Computed values

(010) monoclinic InAl3AsSb3 surface (No. 8), 8.7 Å film by optPBE-vdW (remark: doubtful: it includes the strain energy of another functional's geometry) => γ_surf 0.56 J/m2
orthorhombic TaIr (No. 51), Mg_{Ir} center (site 1 of 2), 1 in 12 by HSE06 => average DOS within approximately ±0.4 eV of the Fermi level 0.618 states/eV per atom
orthorhombic W2SeTe3 (No. 26) by HSE12s => calculated bandgap energy 1.18 eV
rhombohedral FrNbF6 (No. 148) by PBEsol (remark: without LO-TO splitting) => maximum zone-center phonon frequency (no LO-TO splitting) 657 cm⁻¹
trigonal Y3CuAl3Ge2 (No. 157), v_{Y}^× center, 27-atom cell, from the pure elements by LDA (remark: doubtful: it includes the strain energy of another functional's geometry) => E_f 3.45 eV
CoCu8 (Immm) by HSE06 (remark: doubtful) => volume per atom 12.1 Å³ per atom
(11-20) rhombohedral Y2InP surface (No. 166), 3.9 Å film by r²SCAN => E_vac − E_F 3.26 eV
monoclinic Cd4S3Se (No. 6), Cd_{i}^× center, 32-atom cell, from the pure elements by r2SCAN+D3(BJ) => E_f 2.27 eV